With SevenNet-0 (machine-learned potential), we obtain for hexagonal CoPd₅ (space group P-6m2) (+1.6% biaxial strain in the (0001) plane) a strain energy of 6.440 meV atom⁻¹ and an average in-plane stress (tensile positive) of 4.114 GPa.